Crystal	System	Method	Remark	Result
orthorhombic Hf0.5Zr0.5O2 between TiN(111) electrodes	Ti vacancy (in the electrode's outer plane that the polarization points towards; nearest its centre are Zr at 0.2 Å, N at 2.1 Å and N at 2.2 Å) in a stack	PBEsol on r2SCAN geometries	atoms' shifts narrowly missed their lab check; one small model of the interface; atoms move off their sites; the stack's own moments are left out	change in Ti 2p binding energy on introducing the defect (initial-state model, single-atom value, 2nd highest among 3 kinds of site 2.9 Å from the defect centre) -0.02 eV; defect-induced ΔEB(Ti 2p) (initial state, one atom 2.9 Å from the defect center, highest of 3 distinct values there) 0.07 eV; initial-state Ti 2p XPS shift produced by the defect at a single atomic site 3.0 Å from its center -0.10 eV; initial-state Ti 2p core-electron binding energy shift (ΔCEBE) induced by the defect on one atom lying 3.1 Å from its centre, the 3rd of 3 classes at that radius from highest to lowest value -0.26 eV; defect-caused initial-state shift of the Ti 2p binding energy averaged over the 2 atoms 3.1 Å from the defect's center that form the 2nd highest-valued of 3 sorts there -0.03 eV; defect-induced ΔEB(Ti 2p) (initial state, one atom 3.1 Å from the defect center, highest of 3 distinct values there) 0.44 eV
m-phase HfO₂(001) film between TiN(111) contacts	O vacancy (0.9 Å outside the electrode's outer plane; nearest its centre are Hf at 1.8 Å, Ti at 1.9 Å and Ti at 2.0 Å) in a stack	PBEsol on r2SCAN geometries	atoms' shifts narrowly missed their lab check; one small model of the interface	initial-state Ti 2p XPS shift produced by the defect at a single atomic site 3.4 Å from its center 0.05 eV; initial-state Hf 4f XPS shift produced by the defect at a single atomic site 3.5 Å from its center -0.14 eV; initial-state O 1s XPS shift produced by the defect at a single atomic site 3.6 Å from its center 0.07 eV; initial-state Ti 2p XPS shift produced by the defect at a single atomic site 3.6 Å from its center -0.02 eV